Simulation summary

4H-silicon carbide, pair made of fluorine in an interstitial position and scandium replacing silicon, lowest-energy configuration for each charge state / r2SCAN meta-GGA (remark: not checked against measurements) / relaxation volume (charge +1, Fermi level at the valence band top): 18.9 Å³ / relaxation volume (charge +1, Fermi level at the conduction band bottom): 19.3 Å³ / slope of the formation energy with tensile biaxial strain in the (001) plane (charge +1, Fermi level at the valence band top): -437 meV/% / slope of the formation energy with tensile strain under uniaxial stress along [100] (charge +1, Fermi level at the valence band top, minimum over orientations): -179 meV/% / slope of the formation energy with tensile strain under uniaxial stress along [100] (charge +1, Fermi level at the valence band top, maximum over orientations): -165 meV/%
baddeleyite-type hafnium oxide, pair made of scandium replacing hafnium and scandium replacing hafnium, lowest-energy configuration for each charge state / DD-r2SCAN (remark: not checked against measurements) / relaxation volume (charge 0): 0.5 Å³ / slope of the formation energy with tensile biaxial strain in the (001) plane (charge 0): -25 meV/% / slope of the formation energy with tensile strain under uniaxial stress along [100] (charge 0): -35 meV/%